Computed values

At the r²SCAN level, Ni4As3Te2 (space group R3m) shows a spin polarization of the current (negative for minority spin) of 0.0 %.
At the r²SCAN level, Sn<sub>3</sub>Tl<sub>4</sub>Rh<sub>8</sub>Mg<sub>3</sub> (space group #123) shows a spin polarization of the current (negative for minority spin) of 0.0 %.